At the r2SCAN+rVV10 level, the reaction S-S + HCl → S-Cl + H-S of one molecule with one S-S bond in a-GeS2 (at one 2.06 Å bond picked as typical, with the attacked S bonded to 1 S and 1 Ge, and the leaving S to 1 S and 1 Ge at an angle of 100° to the bond, before the molecule comes) (remark: a learned potential made the glass) shows an atoms-in-molecules (AIM) charge on the S undergoing attack of -0.32 e and an AIM charge on the departing sulfur atom of -0.31 e.